Compound & Symmetry & System & Method & Remark & Result \\
\hline
Hf2NbC3 & P-3m1, No. 164 & - & r2SCAN+SOC & - & calculated energy gap 0.00 eV \\
LaHf2Al4 & I4/mmm, No. 139 & - & DFT (r2SCAN) & - & mass per unit volume 6.793 g/cm³; average nearest-neighbor distance 2.841 Å; cell parameter a 7.179 Å; lattice parameter c 5.727 Å; ⟨d⟩ from the Hf site to its 10 NNs 2.951 Å \\
ZrCl3Br & Pmn2_1, No. 31 & - & r2SCAN+D3(BJ) & - & mean atomic volume 33.1 Å³/atom \\
Fe5As & Cmmm, No. 65 & - & DFT-PBEsol & - & total magnetic moment per atom 1.64 μB/atom \\
PbFCl-type zirconium oxide sulfide & - & - & DFT (LDA) & - & calculated energy gap 0.72 eV \\
PdPt5Fe2 & I4/mmm, No. 139 & - & BEEF-vdW & not the ground state & ΔEf -0.18 eV atom⁻¹ \\
CdGaSn2 & P4/mmm & - & HISS & - & calculated energy gap 0.00 eV \\
Cd2TiSe2S2 & Fmm2, No. 42 & - & DFT-PBEsol & - & frequency of the lowest Γ-point optical mode (negative values denote imaginary frequencies) 40.42 cm-1 \\
Ni2CuIn & I4/mmm, No. 139 & - & hybrid DFT (HSE06) & - & frequency of the lowest Γ-point optical mode (negative values denote imaginary frequencies) 147.5 cm-1 \\
BaIr2Ni & R3m, No. 160 & - & OFR2 & - & ΔEf -0.16 eV atom⁻¹ \\
YBi3S4Se2 & Pm, No. 6 & - & r2SCAN+D3(BJ) & - & mean atomic volume 27.0 Å³/atom \\
ordered AlAs0.8Sb0.2 & I-4m2, No. 119 & uniaxial ε_[001] = +1%, ε⊥ = 0 & DFT (r2SCAN) & - & strain energy 0.805 meV/atom; stress along the uniaxial loading direction (positive for tension) 1.077 GPa \\
rutile SnO2 & P42/mnm & +1.6% uniaxial strain along [110] & DFT-PBEsol & - & strain energy 3.096 meV/atom; stress along the uniaxial loading direction (positive for tension) 5.021 GPa \\
AuNO2F6 & P2/m, No. 10 & P = 0.5 GPa & r2SCAN+D3(BJ) & without LO-TO splitting & highest-frequency Γ mode without LO–TO splitting 2444 cm-1 \\
PtPd5 & Cmmm, No. 65 & - & DFT-PBEsol & - & bulk elastic modulus 219 GPa \\
PtCoO2 delafossite & - & (0001) in-plane biaxial strain of -1.2% & hybrid DFT (HSE06) & - & density of states N(E) averaged over approximately EF ± 0.2 eV 0.057 states/eV per atom; strain energy 4.877 meV/atom; avg. in-plane stress (+ = tension) -6.501 GPa \\